According to PBEsol on r2SCAN geometries, Ni solute in VN (P-6m2) (chemical-potential range limited by precipitation of the pure elements or by vacancies forming spontaneously, without other compounds as competing phases) (remark: the same calculation in r2SCAN missed its lab check; this route is in doubt) has an equilibrium activation energy Q for diffusion via N vacancies in the V-rich limit, measured from its lowest-energy site of 4.48 eV and an equilibrium activation energy Q for diffusion via N vacancies in the N-rich limit, measured from its lowest-energy site of 12.75 eV. According to DFT (r2SCAN), Sn solute in TaN (P-6m2) (chemical-potential range limited by precipitation of the pure elements or by vacancies forming spontaneously, without other compounds as competing phases) (remark: this method missed its lab check; may not be converged with the cell's size; this route is in doubt) has a Q (V_N mechanism, equilibrium, Ta-rich, from the most stable site) of 10.98 eV and an equilibrium activation energy Q for diffusion via N vacancies in the N-rich limit, measured from its lowest-energy site of 18.94 eV.